Formula, Space group, System, Theory, Result
Nb2W2Se7Te, P1, "I substituting for Se (site 3 of 7), 1 in 14", r2SCAN+D3(BJ), density of states within about 0.4 eV of the Fermi energy 0.381 states/eV per atom
W5Ta2Ti, I4/mmm, "substitutional Sc on the Ti site (Sc_Ti), 1 in 4", DFT-r2SCAN, unit-cell edge length a 6.400 Å; lattice parameter c 6.413 Å; ⟨d⟩ from the doped site to its 8 NNs 2.810 Å; ΔV/V (per-atom volumes) 0.674 %